First-principles data

Ba3SeTe2 [P-3m1, #164]
functional: DFT-PBEsol
remark: without LO-TO splitting
maximum zone-center phonon frequency (no LO-TO splitting): 137 1/cm

Ba2Mg2Te3Se [Pm, #6]
functional: DFT-PBEsol
static relative permittivity: 16.4